Simulation summary

| Compound | Space group | System | Method | Result |
|---|---|---|---|---|
| zinc metasilicate | R3c | - | DFT (PBEsol) | single-crystal elastic constant C13 123.0 GPa; single-crystal elastic constant C33 383.8 GPa; single-crystal elastic constant C44 127.6 GPa; Hill-averaged Poisson ratio 0.255; polycrystalline longitudinal elastic wave velocity vl 8.930 km s⁻¹; shear sound speed (polycrystalline) 5.124 km s⁻¹ |
| Sr2NiPd | P6_3/mmc | - | DFT (r2SCAN) | single-crystal elastic constant C13 8.59 GPa; single-crystal elastic constant C33 33.73 GPa; single-crystal elastic constant C44 4.20 GPa; largest single-site spin moment (m_max) 0.335 μ_B; Hill-averaged Poisson ratio 0.319 |
| ZrNi7 | P-6m2 | - | DFT (r2SCAN) | single-crystal elastic constant C13 142.6 GPa; single-crystal elastic constant C33 306.1 GPa; single-crystal elastic constant C44 53.95 GPa; largest single-site spin moment (m_max) 0.695 μ_B; Hill-averaged Poisson ratio 0.364; polycrystalline longitudinal elastic wave velocity vl 5.511 km s⁻¹ |
| NbPt | P4/nmm | - | DFT (PBEsol) | single-crystal elastic constant C13 168.9 GPa; single-crystal elastic constant C33 359.4 GPa; single-crystal elastic constant C44 111.5 GPa; Hill-averaged Poisson ratio 0.366 |
| KInBr3 | R-3 | - | DFT (r2SCAN) | single-crystal elastic constant C13 12.25 GPa; single-crystal elastic constant C33 17.87 GPa; single-crystal elastic constant C44 5.78 GPa; Hill-averaged Poisson ratio 0.363; polycrystalline longitudinal elastic wave velocity vl 2.508 km s⁻¹; shear sound speed (polycrystalline) 1.162 km s⁻¹ |
| AlNiO3 | R3c | keeping the TiNiO3 lattice | DFT (r2SCAN) | single-crystal elastic constant C13 37.92 GPa; single-crystal elastic constant C33 277.9 GPa; single-crystal elastic constant C44 39.03 GPa; largest single-site spin moment (m_max) 1.022 μ_B; Hill-averaged Poisson ratio 0.297; polycrystalline longitudinal elastic wave velocity vl 6.618 km s⁻¹ |
| KScSSe | R3m | - | DFT (PBEsol) | single-crystal elastic constant C13 27.39 GPa; single-crystal elastic constant C33 87.36 GPa; single-crystal elastic constant C44 31.21 GPa; Hill-averaged Poisson ratio 0.239; polycrystalline longitudinal elastic wave velocity vl 5.128 km s⁻¹; shear sound speed (polycrystalline) 3.004 km s⁻¹ |
| EuLi4P3 | P4/mmm | - | DFT (PBEsol) | single-crystal elastic constant C13 22.73 GPa; single-crystal elastic constant C33 77.81 GPa; single-crystal elastic constant C44 43.78 GPa; largest single-site spin moment (m_max) 6.663 μ_B; Hill-averaged Poisson ratio 0.181; polycrystalline longitudinal elastic wave velocity vl 5.362 km s⁻¹ |
| KTl2TaSe4 | I-42m | - | DFT (PBEsol) | single-crystal elastic constant C13 9.26 GPa; single-crystal elastic constant C33 33.19 GPa; single-crystal elastic constant C44 2.13 GPa; Hill-averaged Poisson ratio 0.380 |
| CsIF | I4/mmm | - | DFT (PBEsol) | single-crystal elastic constant C13 14.36 GPa; single-crystal elastic constant C33 61.06 GPa; single-crystal elastic constant C44 3.96 GPa; Hill-averaged Poisson ratio 0.334; polycrystalline longitudinal elastic wave velocity vl 2.434 km s⁻¹; shear sound speed (polycrystalline) 1.216 km s⁻¹ |
| TaPd2Cu | I4/mmm | - | hybrid DFT (HSE06) | single-crystal elastic constant C13 167.4 GPa; single-crystal elastic constant C33 332.6 GPa; single-crystal elastic constant C44 103.2 GPa; Hill-averaged Poisson ratio 0.340 |
| AuGaSSe | P3m1 | - | r2SCAN+D3(BJ) | single-crystal elastic constant C13 22.92 GPa; single-crystal elastic constant C33 57.78 GPa; single-crystal elastic constant C44 3.95 GPa; Hill-averaged Poisson ratio 0.346 |